Relaxed structures from a DFT study of Si on Sb's site at the Ga core of the 30° Shockley partial in GaSb (F-43m)

They can include metastable forms and reference structures, such as a clean host or a free molecule. Learned potentials proposed many of the starting structures, and made any amorphous part.

The defect in the perfect supercell (Ga288Sb287Si), relaxed in r2SCAN:
576
Lattice="22.5373 -21.2484 0 22.5373 21.2484 0 0 0 17.3492" pbc="T T T"
Sb 22.536 -18.592 -0.001
Ga 25.04 -17.705 -0.001
Sb 17.53 -15.051 0
Sb 25.044 -15.049 -0.001
Ga 20.033 -14.165 0
Ga 27.548 -14.16 -0.002
Sb 12.521 -11.51 0
Sb 20.035 -11.508 0
Sb 27.555 -11.506 -0.002
Ga 15.025 -10.624 0.001
Ga 22.54 -10.624 0.001
Sb 15.026 -7.966 0
Sb 22.544 -7.967 0.001
Ga 10.015 -7.082 0
Ga 17.531 -7.081 0.001
Ga 25.051 -7.087 -0.001
Sb 10.016 -4.425 -0.001
Sb 17.531 -4.424 0
Sb 25.049 -4.429 -0.001
Ga 5.005 -3.54 0
Ga 12.52 -3.538 0
Ga 20.037 -3.541 0.001
Sb 5.008 -0.883 -0.001
Sb 12.521 -0.881 -0.001
Sb 20.035 -0.884 -0.001
Sb 27.551 -0.893 -0.002
Sb 42.567 -0.887 -0.001
Ga 7.511 0.005 -0.001
Ga 15.024 0.007 0
Ga 22.541 -0.001 0
Ga 30.057 -0.01 -0.001
Sb 30.053 2.649 0
Sb 7.513 2.662 -0.001
Sb 15.023 2.664 -0.001
Sb 22.539 2.656 -0.001
Sb 37.562 2.652 -0.001
Ga 17.528 3.547 -0.001
Ga 25.044 3.539 -0.001
Ga 32.556 3.536 0
Ga 40.064 3.539 0
Ga 10.016 3.553 -0.001
Sb 25.042 6.196 -0.001
Sb 32.555 6.194 0
Ga 20.029 7.086 -0.001
Ga 27.546 7.079 0
Ga 35.058 7.08 0
Sb 27.545 9.737 -0.001
Ga 15.008 10.638 0.005
Ga 22.531 10.624 -0.001
Ga 30.049 10.622 0
Sb 22.532 13.281 -0.002
Sb 30.049 13.28 0
Ga 25.036 14.165 0
Sb 25.039 16.822 -0.001
Ga 20.023 17.703 -0.001
Ga 22.532 21.248 -0.001
Sb 33.794 -7.959 2.119
Ga 28.83 -7.094 2.143
Ga 31.321 -3.572 2.144
Ga 21.284 -17.707 2.168
Sb 21.287 -15.05 2.168
Sb 28.8 -15.046 2.167
Ga 16.277 -14.167 2.169
Ga 23.791 -14.164 2.168
Sb 16.278 -11.509 2.169
Sb 23.794 -11.507 2.168
Sb 31.309 -11.499 2.159
Ga 11.268 -10.625 2.169
Ga 18.782 -10.624 2.169
Ga 26.3 -10.623 2.165
Sb 11.269 -7.967 2.169
Sb 18.784 -7.966 2.169
Sb 26.315 -7.967 2.162
Ga 13.773 -7.081 2.169
Ga 21.29 -7.084 2.17
Ga 36.304 -7.102 2.154
Sb 6.259 -4.425 2.168
Sb 13.774 -4.423 2.169
Sb 21.29 -4.426 2.169
Sb 28.808 -4.435 2.163
Sb 36.304 -4.438 2.158
Ga 8.763 -3.539 2.168
Ga 16.278 -3.538 2.169
Ga 23.796 -3.545 2.168
Ga 38.803 -3.55 2.165
Sb 1.25 -0.885 2.167
Sb 8.764 -0.881 2.168
Sb 16.278 -0.881 2.168
Sb 23.794 -0.887 2.168
Sb 31.309 -0.907 2.162
Sb 38.812 -0.89 2.167
Ga 3.753 0.002 2.168
Ga 11.268 0.006 2.168
Ga 18.783 0.003 2.169
Ga 26.3 -0.006 2.167
Ga 33.808 -0.01 2.164
Ga 41.314 -0.003 2.168
Sb 33.807 2.649 2.168
Sb 3.756 2.658 2.168
Sb 11.268 2.664 2.167
Sb 18.781 2.66 2.167
Sb 26.297 2.652 2.167
Sb 41.318 2.655 2.168
Ga 6.26 3.547 2.168
Ga 21.286 3.542 2.168
Ga 28.801 3.535 2.169
Ga 36.31 3.537 2.168
Ga 13.769 3.557 2.165
Sb 13.765 6.215 2.158
Sb 21.284 6.199 2.166
Sb 28.799 6.194 2.169
Sb 36.311 6.195 2.168
Ga 8.766 7.095 2.166
Ga 16.272 7.09 2.167
Ga 23.789 7.082 2.168
Ga 31.302 7.08 2.169
Sb 16.272 9.744 2.164
Sb 23.787 9.739 2.167
Sb 31.302 9.738 2.169
Ga 11.281 10.636 2.153
Ga 18.774 10.626 2.167
Ga 26.291 10.622 2.168
Sb 18.764 13.282 2.158
Sb 26.291 13.28 2.168
Ga 21.27 14.164 2.164
Ga 28.794 14.166 2.168
Sb 21.28 16.821 2.166
Ga 23.784 17.706 2.168
Sb 22.537 -18.592 4.337
Ga 25.04 -17.706 4.337
Sb 17.53 -15.051 4.337
Sb 25.043 -15.049 4.337
Ga 20.034 -14.165 4.337
Ga 27.547 -14.163 4.337
Sb 12.521 -11.51 4.337
Sb 20.036 -11.508 4.337
Sb 27.551 -11.507 4.336
Ga 15.025 -10.624 4.338
Ga 22.541 -10.624 4.338
Ga 30.058 -10.625 4.331
Sb 15.027 -7.966 4.338
Sb 22.547 -7.967 4.336
Sb 30.057 -7.969 4.332
Ga 10.014 -7.082 4.338
Ga 17.532 -7.081 4.339
Ga 25.056 -7.088 4.332
Ga 32.566 -7.094 4.312
Sb 10.016 -4.424 4.337
Sb 17.531 -4.423 4.338
Sb 25.049 -4.43 4.336
Sb 32.558 -4.435 4.331
Sb 40.062 -4.429 4.334
Ga 27.556 -3.551 4.333
Ga 35.062 -3.552 4.33
Ga 5.004 -3.541 4.337
Ga 12.52 -3.538 4.337
Ga 20.037 -3.541 4.338
Sb 5.006 -0.884 4.336
Sb 12.52 -0.88 4.337
Sb 20.036 -0.884 4.337
Sb 27.552 -0.892 4.335
Sb 35.059 -0.892 4.335
Sb 42.568 -0.887 4.336
Ga -0.004 -0.001 4.337
Ga 7.51 0.003 4.337
Ga 15.024 0.008 4.336
Ga 22.541 -0.002 4.338
Ga 30.059 -0.015 4.331
Ga 37.561 -0.005 4.336
Sb 30.054 2.646 4.335
Sb 7.512 2.66 4.337
Sb 15.022 2.665 4.334
Sb 22.539 2.656 4.336
Sb 37.563 2.653 4.337
Ga 10.015 3.548 4.337
Ga 17.528 3.545 4.336
Ga 25.044 3.538 4.337
Ga 32.556 3.535 4.337
Ga 40.066 3.54 4.337
Sb 10.016 6.204 4.335
Sb 17.526 6.201 4.334
Sb 25.042 6.196 4.336
Sb 32.555 6.194 4.337
Ga 12.52 7.092 4.335
Ga 20.031 7.084 4.335
Ga 27.546 7.079 4.338
Ga 35.058 7.08 4.337
Sb 12.517 9.747 4.331
Sb 20.03 9.741 4.334
Sb 27.545 9.737 4.337
Ga 15.022 10.626 4.336
Ga 22.534 10.623 4.336
Ga 30.048 10.623 4.338
Sb 15.019 13.282 4.332
Sb 22.529 13.28 4.333
Sb 30.048 13.281 4.337
Ga 17.521 14.161 4.335
Ga 25.034 14.165 4.336
Sb 25.038 16.822 4.336
Ga 20.027 17.704 4.336
Ga 21.284 -17.707 6.506
Sb 21.286 -15.05 6.506
Sb 28.799 -15.047 6.506
Ga 16.277 -14.167 6.506
Ga 23.791 -14.165 6.506
Sb 16.279 -11.509 6.506
Sb 23.794 -11.508 6.506
Sb 31.304 -11.505 6.506
Ga 11.268 -10.625 6.506
Ga 18.783 -10.624 6.507
Ga 26.3 -10.625 6.507
Sb 11.268 -7.967 6.506
Sb 18.788 -7.966 6.506
Sb 26.302 -7.969 6.506
Sb 33.803 -7.966 6.504
Ga 13.773 -7.081 6.506
Ga 21.295 -7.084 6.507
Ga 28.809 -7.09 6.506
Ga 36.307 -7.089 6.504
Sb 6.258 -4.426 6.505
Sb 13.773 -4.423 6.506
Sb 21.291 -4.427 6.506
Sb 28.805 -4.432 6.505
Sb 36.308 -4.43 6.505
Ga 31.311 -3.554 6.506
Ga 8.762 -3.54 6.506
Ga 16.278 -3.537 6.507
Ga 23.797 -3.546 6.506
Ga 38.81 -3.548 6.505
Sb 1.25 -0.885 6.505
Sb 8.763 -0.882 6.506
Sb 16.276 -0.879 6.506
Sb 23.795 -0.888 6.505
Sb 31.307 -0.895 6.505
Sb 38.813 -0.889 6.505
Ga 3.753 0.001 6.506
Ga 11.267 0.005 6.506
Ga 18.782 0.002 6.506
Ga 26.301 -0.007 6.506
Ga 33.81 -0.009 6.506
Ga 41.315 -0.003 6.506
Sb 3.756 2.658 6.506
Sb 11.267 2.662 6.506
Sb 18.78 2.659 6.505
Sb 26.297 2.651 6.505
Sb 33.808 2.651 6.506
Sb 41.318 2.655 6.506
Ga 6.259 3.545 6.506
Ga 13.771 3.548 6.506
Ga 21.285 3.542 6.505
Ga 28.803 3.531 6.506
Ga 36.31 3.537 6.506
Sb 13.77 6.204 6.505
Sb 21.283 6.199 6.504
Sb 28.8 6.191 6.506
Sb 36.311 6.196 6.506
Ga 8.766 7.088 6.506
Ga 16.275 7.086 6.505
Ga 23.788 7.082 6.505
Ga 31.302 7.079 6.506
Sb 16.275 9.742 6.505
Sb 23.787 9.739 6.505
Sb 31.302 9.737 6.506
Ga 11.272 10.627 6.505
Ga 18.778 10.624 6.505
Ga 26.291 10.623 6.506
Sb 18.776 13.281 6.505
Sb 26.287 13.28 6.505
Ga 21.279 14.164 6.506
Ga 28.792 14.165 6.506
Sb 21.281 16.821 6.505
Ga 23.784 17.706 6.506
Sb 22.537 -18.592 8.675
Ga 25.04 -17.706 8.675
Sb 17.53 -15.051 8.675
Sb 25.043 -15.049 8.675
Ga 20.034 -14.165 8.675
Ga 27.548 -14.163 8.676
Sb 12.521 -11.51 8.674
Sb 20.036 -11.508 8.675
Sb 27.551 -11.507 8.677
Ga 15.025 -10.624 8.675
Ga 22.541 -10.624 8.676
Ga 30.058 -10.626 8.682
Sb 15.027 -7.967 8.674
Sb 22.548 -7.967 8.677
Sb 30.059 -7.969 8.678
Ga 10.015 -7.082 8.675
Ga 17.532 -7.082 8.675
Ga 25.057 -7.088 8.682
Ga 32.568 -7.095 8.698
Sb 10.016 -4.425 8.674
Sb 17.531 -4.424 8.674
Sb 25.049 -4.43 8.676
Sb 32.558 -4.436 8.678
Sb 40.062 -4.429 8.676
Ga 27.556 -3.551 8.678
Ga 35.062 -3.553 8.682
Ga 5.005 -3.541 8.675
Ga 12.52 -3.538 8.675
Ga 20.037 -3.542 8.675
Sb 5.006 -0.884 8.674
Sb 12.52 -0.881 8.675
Sb 20.036 -0.884 8.674
Sb 27.552 -0.892 8.675
Sb 35.059 -0.893 8.676
Sb 42.568 -0.887 8.675
Ga -0.004 -0.001 8.675
Ga 7.51 0.003 8.675
Ga 15.023 0.007 8.676
Ga 22.541 -0.002 8.674
Ga 30.059 -0.015 8.68
Ga 37.561 -0.006 8.676
Sb 30.054 2.645 8.676
Sb 7.512 2.66 8.675
Sb 15.022 2.665 8.677
Sb 22.539 2.655 8.673
Sb 37.563 2.653 8.675
Ga 10.015 3.548 8.676
Ga 17.527 3.545 8.675
Ga 25.044 3.538 8.674
Ga 32.556 3.535 8.675
Ga 40.065 3.539 8.675
Sb 10.016 6.204 8.677
Sb 17.526 6.202 8.675
Sb 25.041 6.196 8.673
Sb 32.555 6.194 8.674
Ga 12.52 7.091 8.676
Ga 20.03 7.085 8.674
Ga 27.546 7.079 8.674
Ga 35.058 7.08 8.675
Sb 12.518 9.745 8.677
Sb 20.03 9.741 8.675
Sb 27.545 9.737 8.674
Ga 15.023 10.625 8.675
Ga 22.533 10.624 8.674
Ga 30.048 10.623 8.675
Sb 15.019 13.281 8.676
Sb 22.529 13.281 8.677
Sb 30.048 13.28 8.674
Ga 17.521 14.162 8.676
Ga 25.034 14.165 8.676
Sb 25.038 16.822 8.674
Ga 20.027 17.704 8.675
Ga 21.284 -17.707 10.844
Sb 21.287 -15.05 10.843
Sb 28.8 -15.046 10.845
Ga 16.277 -14.167 10.844
Ga 23.791 -14.164 10.845
Sb 16.278 -11.509 10.843
Sb 23.794 -11.507 10.844
Ga 11.268 -10.626 10.843
Ga 18.782 -10.624 10.844
Ga 26.3 -10.623 10.848
Sb 11.269 -7.968 10.842
Sb 18.784 -7.967 10.843
Ga 13.773 -7.082 10.843
Ga 21.29 -7.084 10.844
Sb 6.259 -4.425 10.843
Sb 13.773 -4.424 10.843
Sb 21.29 -4.427 10.844
Sb 28.808 -4.435 10.847
Ga 8.763 -3.539 10.844
Ga 16.278 -3.539 10.844
Ga 23.796 -3.545 10.845
Ga 38.803 -3.55 10.846
Sb 1.249 -0.885 10.843
Sb 8.764 -0.881 10.843
Sb 16.277 -0.881 10.843
Sb 23.793 -0.887 10.843
Sb 31.309 -0.907 10.849
Sb 38.812 -0.891 10.844
Ga 3.753 0.001 10.844
Ga 11.268 0.006 10.844
Ga 18.782 0.002 10.843
Ga 26.299 -0.006 10.844
Ga 33.808 -0.01 10.846
Ga 41.314 -0.003 10.844
Sb 33.807 2.649 10.843
Sb 3.756 2.658 10.844
Sb 11.268 2.663 10.844
Sb 18.781 2.659 10.843
Sb 26.296 2.652 10.842
Sb 41.318 2.655 10.843
Ga 6.26 3.546 10.844
Ga 21.286 3.542 10.842
Ga 28.801 3.535 10.844
Ga 36.31 3.536 10.844
Ga 13.769 3.557 10.847
Sb 21.284 6.199 10.842
Sb 28.799 6.193 10.843
Sb 36.311 6.195 10.843
Ga 8.766 7.095 10.847
Ga 16.272 7.09 10.844
Ga 23.788 7.082 10.843
Ga 31.302 7.079 10.844
Sb 16.27 9.745 10.848
Sb 23.787 9.739 10.843
Sb 31.301 9.737 10.843
Ga 18.773 10.626 10.843
Ga 26.291 10.622 10.843
Sb 26.291 13.28 10.843
Ga 21.269 14.164 10.847
Ga 28.795 14.165 10.843
Sb 21.28 16.821 10.844
Ga 23.784 17.706 10.844
Sb 31.309 -11.499 10.853
Sb 26.316 -7.968 10.85
Sb 33.793 -7.959 10.893
Ga 28.83 -7.093 10.867
Ga 36.301 -7.102 10.853
Sb 36.304 -4.439 10.853
Ga 31.32 -3.572 10.865
Sb 13.765 6.215 10.853
Ga 11.281 10.636 10.854
Sb 18.763 13.282 10.853
Sb 22.537 -18.592 13.012
Ga 25.04 -17.705 13.013
Sb 17.53 -15.052 13.012
Sb 25.044 -15.048 13.013
Ga 20.033 -14.165 13.012
Ga 27.548 -14.159 13.015
Sb 12.521 -11.51 13.012
Sb 20.035 -11.508 13.012
Sb 27.555 -11.505 13.014
Ga 15.025 -10.624 13.012
Ga 22.54 -10.624 13.013
Ga 30.059 -10.612 13.029
Sb 15.026 -7.967 13.012
Sb 22.544 -7.968 13.012
Sb 30.108 -7.96 13.026
Ga 10.015 -7.083 13.012
Ga 17.531 -7.082 13.013
Ga 25.051 -7.087 13.014
Sb 32.565 -4.484 13.026
Sb 10.016 -4.425 13.011
Sb 17.531 -4.424 13.012
Sb 25.049 -4.43 13.012
Sb 40.059 -4.431 13.014
Ga 27.557 -3.552 13.018
Ga 35.048 -3.557 13.028
Ga 5.005 -3.54 13.012
Ga 12.52 -3.539 13.012
Ga 20.036 -3.541 13.013
Sb 5.008 -0.883 13.011
Sb 12.521 -0.881 13.012
Sb 20.035 -0.884 13.012
Sb 27.551 -0.892 13.012
Sb 35.058 -0.897 13.012
Sb 42.567 -0.887 13.012
Ga 7.511 0.005 13.012
Ga 15.024 0.006 13.012
Ga 22.541 -0.001 13.012
Ga 30.057 -0.011 13.013
Ga 37.558 -0.008 13.014
Sb 30.053 2.648 13.011
Sb 7.513 2.662 13.013
Sb 15.023 2.663 13.012
Sb 22.538 2.656 13.011
Sb 37.562 2.651 13.012
Ga 17.528 3.547 13.012
Ga 25.044 3.539 13.011
Ga 32.556 3.535 13.012
Ga 40.064 3.539 13.012
Ga 10.016 3.553 13.013
Sb 10.017 6.209 13.015
Sb 17.526 6.203 13.012
Sb 25.041 6.196 13.011
Sb 32.555 6.194 13.012
Ga 12.513 7.119 13.023
Ga 20.029 7.086 13.011
Ga 27.546 7.079 13.012
Ga 35.058 7.08 13.012
Sb 20.028 9.742 13.012
Sb 27.545 9.737 13.011
Sb 12.498 9.775 13.047
Ga 15.005 10.639 13.009
Ga 22.532 10.624 13.012
Ga 30.048 10.622 13.012
Sb 14.985 13.292 13.048
Sb 22.532 13.281 13.011
Sb 30.049 13.28 13.011
Ga 17.493 14.16 13.023
Ga 25.036 14.165 13.012
Sb 25.039 16.822 13.011
Ga 20.023 17.703 13.013
Ga 22.532 21.248 13.012
Ga 32.665 -7.164 13.198
Ga 21.281 -17.71 15.18
Sb 21.285 -15.052 15.18
Sb 28.81 -15.035 15.181
Ga 16.277 -14.166 15.181
Ga 23.789 -14.165 15.181
Sb 16.278 -11.508 15.18
Sb 23.792 -11.509 15.181
Sb 31.35 -11.472 15.18
Ga 11.268 -10.626 15.181
Ga 18.783 -10.623 15.181
Ga 26.298 -10.624 15.181
Ga 33.809 -10.396 15.178
Sb 11.269 -7.968 15.18
Sb 18.785 -7.966 15.181
Sb 26.306 -7.968 15.181
Si 33.81 -7.969 15.179
Ga 36.094 -7.161 15.177
Ga 13.773 -7.082 15.181
Ga 21.291 -7.083 15.182
Ga 28.82 -7.102 15.181
Sb 36.295 -4.482 15.178
Sb 6.259 -4.425 15.18
Sb 13.773 -4.424 15.18
Sb 21.289 -4.426 15.181
Sb 28.814 -4.439 15.18
Ga 31.325 -3.558 15.18
Ga 38.786 -3.567 15.18
Ga 8.763 -3.54 15.18
Ga 16.278 -3.538 15.181
Ga 23.796 -3.545 15.181
Sb 1.252 -0.883 15.18
Sb 8.764 -0.882 15.18
Sb 16.277 -0.881 15.18
Sb 23.794 -0.887 15.18
Sb 31.306 -0.898 15.18
Sb 38.805 -0.903 15.18
Ga 3.755 0.005 15.18
Ga 11.268 0.006 15.18
Ga 18.782 0.003 15.181
Ga 26.299 -0.005 15.18
Ga 33.808 -0.009 15.18
Ga 41.306 -0.009 15.18
Sb 3.76 2.663 15.18
Sb 11.268 2.663 15.18
Sb 18.781 2.659 15.18
Sb 26.296 2.652 15.179
Sb 33.808 2.65 15.18
Sb 41.315 2.65 15.18
Ga 21.286 3.543 15.18
Ga 28.801 3.534 15.18
Ga 36.31 3.537 15.181
Ga 6.263 3.555 15.181
Ga 13.77 3.553 15.18
Sb 13.768 6.21 15.181
Sb 21.284 6.2 15.179
Sb 28.799 6.193 15.18
Sb 36.311 6.196 15.18
Ga 8.775 7.121 15.181
Ga 16.271 7.096 15.179
Ga 23.788 7.082 15.18
Ga 31.302 7.079 15.181
Sb 23.787 9.739 15.18
Sb 31.302 9.737 15.18
Sb 16.263 9.75 15.18
Ga 18.767 10.626 15.179
Ga 26.291 10.623 15.181
Sb 18.772 13.282 15.181
Sb 26.291 13.28 15.18
Ga 21.275 14.165 15.18
Ga 28.795 14.165 15.181
Sb 21.282 16.822 15.18
Ga 23.785 17.708 15.18
Ga 32.668 -7.165 17.164
Ga 30.058 -10.614 17.332
Sb 30.11 -7.961 17.333
Sb 32.567 -4.484 17.333
Sb 40.059 -4.432 17.346
Ga 27.558 -3.552 17.343
Ga 35.051 -3.557 17.331
Sb 35.059 -0.897 17.347
Ga 37.558 -0.007 17.347
Sb 10.018 6.209 17.346
Sb 17.525 6.204 17.346
Ga 12.513 7.12 17.339
Sb 20.027 9.742 17.346
Sb 12.5 9.776 17.308
Sb 14.984 13.29 17.307
Ga 17.492 14.159 17.339
